Computed values

DFT-PBEsol gives HgIn14Se14 in R3 a heat of formation of -0.43 eV atom⁻¹.
DFT-HSE06 gives monoclinic O5 S1 Sr6 in #12 a computed VBM–CBM gap of 4.29 eV.
DFT-r2SCAN gives the (411) surface plane of Sm2Ge2O7 pyrochlore a surface energy σ of 1.76 J/m2.
DFT-r2SCAN predicts that hexagonal As3 Ge1 Rh6 in #187 has a magnetization M of 0.00 μB/atom.
DFT-r2SCAN gives tetragonal Ba2 Mo1 O4 in #139 a largest local moment of 0.91 Bohr magnetons, a magnetization of 0.00 T, a modulus of the electron spin polarization P(EF) of 0.00 % and an energetic preference for ferromagnetism over the lowest-lying alternative ordering of -59 meV per magnetic atom.
vdW-DF3-opt2 predicts that monoclinic H3 K1 N2 Sr1 in #11 has a cell volume per atom of 13.4 Å³ per atom.
r²SCAN+rVV10 gives orthorhombic B2 Ca1 Rh2 in #70 a density ρ of 6.23 g/cm³, a cohesive energy of the solid of 5.97 eV atom⁻¹ and a density of states at the Fermi level of 0.159 per eV per atom.
RPBE predicts that the (100) surface of TaCoNi2 in Amm2 has an energy of hydrogen adsorption with the revised Perdew–Burke–Ernzerhof (RPBE) functional of -0.77 eV, an energy of nitrogen adsorption with the revised Perdew–Burke–Ernzerhof (RPBE) functional of -0.75 eV and a difference in energy of adsorption (H minus N) at the GGA-RPBE level of -0.02 eV.